DFT results

| formula | space group | theory | result |
|---|---|---|---|
| rhombohedral C2 Ca1 K2 O6 | R-3m, No. 166 | r²SCAN | average self-force constant of K 45 N/m; average self-force constant of Ca 153 N/m; average self-force constant of C 881 N/m; average self-force constant of O 375 N/m |
| monoclinic Mg3 Mo1 N4 | C2/m, No. 12 | r²SCAN | average self-force constant of Mg 159 N/m; average self-force constant of Mo 702 N/m; average self-force constant of N 267 N/m |
| orthorhombic Ba2 O5 Sc2 | Pnma, No. 62 | r²SCAN | average self-force constant of Ba 120 N/m; average self-force constant of Sc 276 N/m; average self-force constant of O 142 N/m |
| orthorhombic Mg1 O4 Pt1 Zn1 | Imma, No. 74 | r²SCAN | average self-force constant of Mg 199 N/m; average self-force constant of Zn 158 N/m; average self-force constant of Pt 698 N/m; average self-force constant of O 245 N/m |
| Mg3Al2Si3O12 | Ia-3d | r²SCAN | average self-force constant of Mg 101 N/m; average self-force constant of Al 345 N/m; average self-force constant of Si 746 N/m; average self-force constant of O 321 N/m |
| orthorhombic rubidium tetrathiotungstate | Pnma, No. 62 | r2SCAN+rVV10 | average self-force constant of Rb 27 N/m; average self-force constant of W 569 N/m; average self-force constant of S 151 N/m |
| orthorhombic Ag1 Ba1 S1 Te2 Y1 | Cmcm, No. 63 | r2SCAN+rVV10 | average self-force constant of Ag 57 N/m; average self-force constant of Ba 60 N/m; average self-force constant of Y 91 N/m; average self-force constant of Te 88 N/m; average self-force constant of S 87 N/m |
| rhombohedral As1 In1 Se1 Zn1 | R3m, No. 160 | r2SCAN+rVV10 | average self-force constant of Zn 82 N/m; average self-force constant of In 154 N/m; average self-force constant of As 176 N/m; average self-force constant of Se 110 N/m |